{"formula": "GaBPAs", "sg": "R3m, no. 160", "xc": "PET-MAD-S 1.6 (machine-learned potential)", "elastic constant C44 [GPa]": 68.11, "Poisson's ratio (Hill average)": 0.209, "Vickers hardness (empirical estimate) [GPa]": 11.29, "longitudinal speed of sound in a polycrystal [km/s]": 6.650, "transverse speed of sound in a polycrystal [km/s]": 4.032, "elastic Debye temperature [K]": 517.7}
{"formula": "MnPdNiGa", "sg": "I-4m2", "xc": "PET-OMat-S (machine-learned potential)", "elastic constant C44 [GPa]": 78.46, "Poisson's ratio (Hill average)": 0.336, "longitudinal speed of sound in a polycrystal [km/s]": 4.757, "transverse speed of sound in a polycrystal [km/s]": 2.363, "elastic Debye temperature [K]": 332.0}